{"formula": "interface between crystalline HfWN₂ and a-Al₂O₃, interfacial oxygen 4.5 nm⁻²", "xc": "r2SCAN with HSE06 band edges", "remark": "a learned potential made the glass; doubtful", "hole Schottky barrier [eV]": 3.599}